First-principles data

Task: estimate the DFT (LDA) result for Si₂Ge₃ (R3̄m, No. 166).
Answer: formation enthalpy 0.01 eV/atom

Task: estimate the MACE-MPA-0 (machine-learned potential) result for BaAuIn5 (P4/mmm).
Answer: formation enthalpy -0.28 eV/atom

Q: What does DFT-PBEsol give for barium gold silicide (BaAuSi₃) (I4mm, No. 107)?
A: The formation enthalpy is -0.47 eV/atom.

Task: estimate the MS0 result for TiMoGeSi3 (C2).
Answer: formation enthalpy -0.29 eV/atom

Task: estimate the DFT-HSE06 result for the Ta-Nb-Ir compound Ta₂NbIr (P4/mmm, No. 123).
Answer: formation enthalpy -0.48 eV/atom

Task: estimate the DFT-HSE06 result for the Ti-Cu compound Ti₅Cu₃ (P4̄m2, No. 115) (remark: doubtful: it includes the strain energy of another functional's geometry).
Answer: formation enthalpy 0.05 eV/atom

Q: What does rVV10 give for Al4O4I3Br (Cm)?
A: The formation enthalpy is -2.08 eV/atom.

Q: What does DFT-PBEsol give for tantalum copper germanide (TaCuGe) (P4/nmm, No. 129)?
A: The formation enthalpy is -0.25 eV/atom.

Task: estimate the DFT-HSE06 result for magnesium zinc copper oxide (Mg₂ZnCu₂O₅) (Imm2, No. 44).
Answer: formation enthalpy -1.52 eV/atom

Q: What does SevenNet-l3i5 (machine-learned potential) give for sodium silver fluoride (NaAgF₆) (R3̄, No. 148)?
A: The formation enthalpy is -1.28 eV/atom.

Task: estimate the DFT-r2SCAN result for FeGaPb (F-43m) (remark: not the ground state).
Answer: formation enthalpy 0.34 eV/atom

Task: estimate the DFT-r2SCAN result for tantalum molybdenum aluminum carbide (Ta₃Mo₃Al₂C₄) (P3̄m1, No. 164).
Answer: formation enthalpy -0.38 eV/atom